Task: estimate the r2SCAN result for LaTi on amorphous Al2O3 (remark: a learned potential made the glass; this method failed a lab check: effective work function on HfO₂).
Answer: effective gate work function φm,eff 3.33 eV

Task: estimate the HSEsol result for chalcopyrite silver aluminum telluride.
Answer: computed Eg (direct) 2.09 eV, mass density 5.43 g/cm^3 and energy relative to the most stable decomposition products -61 meV per atom
Experimentally, it has a band gap of 2.27 eV (chalcopyrite, direct).

Task: estimate the r2SCAN+rVV10 result for the 2D heterostructure PbBi2Te4/ZrNCl.
Answer: E_bind 12.2 meV/Å², van der Waals gap 3.58 angstrom and interlayer dipole step 0.0717 eV

Q: What does r2SCAN+rVV10 give for PtIn2(111)/TaAs2(100)?
A: The separation work is 1.60 J m⁻², the minimum interfacial distance is 2.66 angstrom and the Φ(PtIn2) − Φ(TaAs2) is -0.719 eV.

Q: What does r2SCAN give for the MnMo/amorphous SiO2 interface (remark: a learned potential made the glass)?
A: The effective gate work function φm,eff is 4.18 eV, the workfunction of the detached gate metal is 3.94 eV and the unrelaxed Wad is 2.01 J m⁻².

Task: estimate the r2SCAN+rVV10 result for PdSb2(100)/ThGe(100).
Answer: separation work 1.38 J m⁻², minimum interfacial distance 2.56 angstrom and Φ(PdSb2) − Φ(ThGe) 0.756 eV

Q: What does r2SCAN+rVV10 with HSE06 band edges give for the ZnPdF6(01-12)/IrF3(01-12) heterointerface?
A: The valence band offset Ev(ZnPdF6) − Ev(IrF3) is -2.29 eV and the conduction band offset Ec(ZnPdF6) − Ec(IrF3) is -1.62 eV.

Task: estimate the r2SCAN+rVV10 with HSE06 band edges result for the Al(110)/Li2ZrF6(10-10) interface (remark: this method failed a lab check: a barrier's change between two metals on one substrate).
Answer: n-type Schottky barrier 2.21 eV and p-type Schottky barrier 6.77 eV

Q: What does r2SCAN+rVV10 with HSE06 band edges give for the MnSb(10-10)/BiInO3(100) interface (remark: this method failed a lab check: a barrier's change between two metals on one substrate)?
A: The n-type Schottky barrier is 1.14 eV and the p-type Schottky barrier is 2.70 eV.

Q: What does r2SCAN+rVV10 give for orthorhombic HfTa3Si2 (#42)?
A: The work of adhesion Wad on MgO(001) (r2SCAN+rVV10) is 1.36 J m⁻².

Q: What does r2SCAN+rVV10 with HSE06 band edges give for the ScNbO4(010)/Ge4As2Te7(0001) heterointerface?
A: The valence band offset Ev(ScNbO4) − Ev(Ge4As2Te7) is -3.57 eV and the conduction band offset Ec(ScNbO4) − Ec(Ge4As2Te7) is 1.40 eV.

Task: estimate the r2SCAN+rVV10 result for Nb(110)/MgMoO4(110) (remark: this method failed a lab check: work of separation).
Answer: separation work 1.90 J m⁻²